DFT results

compound; space group; system; theory; DOS near EF (about ±0.4 eV) [states/eV per atom]
ordered Zr5Cu2In0.5Ga0.5; Cmmm, #65; under 15 GPa; DFT-r2SCAN; 0.711
Hf4CoNi3Ge4; I-42m, #121; -; vdW-DF-cx; 0.632